Simulation summary

According to PBEsol, CsCdTlCl$_{6}$ (space group P312, No. 149) has a calculated direct band gap of 2.477 eV.
At the PBEsol+DMFT level, ordered IrNiGe$_{0.5}$Si$_{0.5}$ (space group P4mm, No. 99) shows a largest long-lived d-shell local moment in the paramagnetic state of 0.098 Bohr magnetons, an instantaneous d-shell moment (maximum over sites) of 0.988 Bohr magnetons and a quasiparticle mass renormalisation of 1.166.
At the PET-MAD-S 1.6+D3(BJ) (machine-learned potential) level, SAt (space group P$\bar{1}$, No. 2) (on the lattice of SeAt) (remark: doubtful: it relaxed to a cell whose proportions differ from the given one's by over 8%; without LO-TO splitting) shows a highest phonon wavenumber at q = 0 (without LO–TO splitting) of 419 1/cm.
At the r2SCAN level, LuHOSe (space group P21/m) (remark: without LO-TO splitting) shows a highest phonon wavenumber at q = 0 (without LO–TO splitting) of 3623 1/cm.
At the HSE06 level, Cu$_{2}$TlGaSe$_{4}$ (space group I$\bar{4}$2m, No. 121) shows a volume per atom of 23.8 Å3/atom.
At the r2SCAN level, B2 RhAl (space group Pm$\bar{3}$m, No. 221) (+2% biaxial strain in the (111) plane, other dimensions held) shows a mean distance to the closest neighbouring atom of 2.579 Å, a distance from aluminum to the closest atom in its first coordination shell of 2.579 Å and a longest Al–neighbour distance in the first coordination sphere of 2.625 Å.
According to r2SCAN, zircon-type YAsO4 (space group I41/amd) has a D$_{calc}$ of 4.792 g cm⁻³, a mean distance to the closest neighbouring atom of 1.796 Å, a lattice parameter along the a axis of 7.071 Å and a lattice constant c of 6.316 Å. Experiment gives YAsO4 (I41/amd) a density of 4.866 g/cm³ (chernovite, single crystal, calculated from X-ray cell) and a = 7.044, c = 6.248 Å (zircon).
At the SCAN+rVV10 level, AlVO$_{4}$ (space group F$\bar{4}$3m, No. 216) (at 6 GPa) shows a calculated direct band gap of 4.117 eV.